We ran DD-PBE0 on HSE06 geometries on Al on Ge's site next to P on Ge's site in α-quartz GeO2 in P3121 (charge +1, spin 1/2, about C1 symmetry, nucleus: Ge with 4 O at 1.72 to 1.83 Å, 1.83 Å from the atom with the most spin) (remark: HSE06, which gave the structure, may spread the hole too far) and found that its CQ(⁷³Ge) is -48.5 MHz and its spin density integrated over the atom's Voronoi cell is -0.008 electrons.
When a Ge–vacancy defect pair (Ge_Al–v_Al) in aluminum nitride (AlN) (charge 0, spin 1, about C1 symmetry, nucleus: Ge with 4 N at 1.79 to 1.90 Å, part of the defect, 3.75 Å from the atom with the most spin) is calculated with r²SCAN on HSE06 geometries, the CQ(⁷³Ge) is 33.8 MHz and the spin density integrated over the atom's Voronoi cell is 0.000 electrons.